Q: What does r²SCAN+rVV10 give for the reaction O-H* + SiMe3(OMe) → O-SiMe3* + MeOH (first ligand exchange) on amorphous SiO2 with 4.1 OH per nm² (1.45 nm² cell) (remark: one patch of a glass that a learned potential made)?
A: The Bader charge of the reacting H atom at the transition state is 0.65 e and the Bader charge of the reacting Si atom at the transition state is 3.02 e.

Q: What does r²SCAN+rVV10 give for the reaction N-H* + Hf(NMe2)4 → N-Hf(NMe2)3* + HNMe2 (first ligand exchange) on β-Si3N4(10-10) surface with 4.5 NH2/nm² and 4.5 NH/nm² (1.32 nm² cell)?
A: The Bader charge of the reacting H atom at the transition state is 0.48 e and the Bader charge of the reacting Hf atom at the transition state is 2.53 e.

Q: What does r²SCAN+rVV10 give for the reaction O-H* + Hf(NEtMe)4 → O-Hf(NEtMe)3* + HNEtMe (Hf(NEtMe)4 = tetrakis(ethylmethylamido)hafnium) at a full inhibitor layer of bis(dimethylamino)dimethylsilane (bound by SiMe2(NMe2)2 + H* → SiC4H12N* + C2H7N; 1.7 per nm²), less one molecule per cell, on amorphous HfO2 with 6.7 OH per nm² (1.19 nm² cell) (remark: one patch of a glass that a learned potential made; other bonds change too)?
A: The Bader charge of the reacting H atom at the transition state is 0.56 e, the Bader charge of the reacting Hf atom at the transition state is 2.49 e and the Bader charge of the reacting N atom at the transition state is -1.24 e.